Ba2YPdO6 (space group Fm-3m), Sc substituting for Y, 1 in 4 | r²SCAN+SOC | electronic density of states near the Fermi level (within about 0.4 eV) 0.758 states/eV per atom
Y5Pt2Ag (space group #69) | PBEsol | unit-cell parameter a 10.93 Å | b lattice parameter 10.95 Å | c 13.06 Å
ordered PbSe0.375Te0.5S0.125 (space group #6) | r2SCAN | mass density 7.860 g/cm^3 | nearest-neighbor distance averaged over all atoms 3.027 Å | unit-cell parameter a 8.938 Å | b lattice parameter 6.372 Å | c 10.07 Å | lattice angle β of the conventional cell 116.2 degrees
Mg3RhCu2(10-10) surface (space group #164), 15.2 Å slab | HSE06 | computed band-gap energy 0.00 eV
ordered Si0.5Ge0.5 (space group #146), neutral Ge on the Si site (next to 2 Ge and 2 Si), supercell size: 32 atoms, chemical potential limit: Ge-rich | PBEsol | E_f 0.26 eV
Ta2NbWCo8 (space group #156), neutral Nb on the Ta site (next to 12 Co, 3 Ta and 1 W), 36-atom cell, chemical potentials of the pure elements | PET-OMat-S (machine-learned potential) | E_f 0.24 eV
V3CrSe8 (space group #166), isolated sheet, 1 layer thick | HSE03 (remark: doubtful) | WF 5.73 eV
Ir3Cu (space group #123) | SevenNet-0 (machine-learned potential) | bulk modulus B 284 GPa
Pb2CdSeTe2(11-20) surface (space group #156), 10.9 Å slab | MS1 (remark: doubtful: it includes the strain energy of another functional's geometry) | E_surf 0.24 J/m²
InSiTe3 (space group #162), Rh at the Te position, Rh doping level: 5.56% | HSE06+D3(BJ) | computed maximum gap around the Fermi energy 0.803 eV | computed energy of the lowest unoccupied state relative to the highest occupied state 0.000 eV
Zr3Ta3Si2Ge (space group #189) | PET-OMAD-S (machine-learned potential) | bulk modulus B 158 GPa
TaSn3S4Se4 (space group #10), As at the S position (next to 2 Sn and 1 Ta), substitution level 1/8 | r²SCAN+D3(BJ) | electronic density of states near the Fermi level (within about 0.4 eV) 0.134 states/eV per atom
NiSeS (space group #198), Pd at the Ni position, substitution level 1/8 | PBEsol | energy of substitution 0.23 eV
SrSnP2O8 (space group #147), neutral interstitial H atom, 36-atom cell, chemical potentials of the pure elements | PBEsol | E_f 0.73 eV
ordered Hf0.2Zr0.4Ti0.4N(110) surface (space group #107), 8.9 Å slab | N12 (remark: doubtful: it includes the strain energy of another functional's geometry) | E_surf 1.39 J/m²
Ti6RhCu(100) surface (space group #139), 10.6 Å slab | LDA | computed band-gap energy 0.00 eV